Calculated properties

cubic perovskite CsGeBr₃ | DFT-PBEsol | hole effective mass (harmonic mean over directions) 0.032 m_0
Al₃Ga₃P₂As₂Sb₂ [Pc, #7], (2,2) superlattice | DFT-PBE | hole effective mass (harmonic mean over directions) 0.178 m_0